Calculated properties

- γ2-Mn5Al8 (R3m), molybdenum-for-aluminum substitution (Mo(Al)) (next to 8 Al and 3 Mn), site fraction 1/16: GAM (remark: doubtful: it includes the strain energy of another functional's geometry) substitution energy E_sub -0.03 eV
- NaScP2S6 (Fdd2), iodine-for-sulfur substitution (I(S)) (site 2 of 3), site fraction 1/24: PET-OMat-S (machine-learned potential) substitution energy E_sub 0.71 eV